r2SCAN predicts that a 2-fold supercell of the Σ5(310) GB in Mo containing O at interstitial position 1 has a ΔE$_{seg}$ per defect of -2.18 eV, an interfacial energy of the grain boundary of 0.73 J/m² and an excess volume V$_{ex}$ of 0.346 Å. r2SCAN predicts that a Σ9(221) grain boundary in Cu with C at interstitial site 1, O at the loose substitutional site and S at the tight substitutional site has a ΔE$_{seg}$ per defect of -0.7 eV, an interfacial energy of the grain boundary of -0.89 J/m² and an excess volume V$_{ex}$ of 1.95 Å. r2SCAN predicts that sample 4 of the Si$_{0.5}$Ge$_{0.5}$/amorphous Ti$_{0.33}$(Si,Ge)0.67 junction with Si replaced by As at site 3 of plane 2 (neighbour shell of 1 Ti, 3 Ge and 1 Si) has a volume increase due to the dopant of 3.14 Å³, a residual energy (dopant removed) of 0.00071 eV and a magnitude of the volume change remaining once the dopant is removed of 0.11 Å³. the mean of r2SCAN and BEEF-vdW gives chemisorbed O on 1 ML Cu/Rh(111) an O adatom adsorption energy (1/4 ML) of -1.95 eV, an incremental adsorption energy of O from 1/4 to 1/2 ML coverage of -0.82 eV, a differential O chemisorption energy (1/2 → 1 ML) of 0.77 eV, a ΔWF at 1/4 ML coverage of 0.89 eV, an out-of-plane O vibration frequency at 1/4 monolayer of 426 1/cm and a ΔE$_{swap}$ of the top two layers with O adsorbed of 0.018 eV/atom.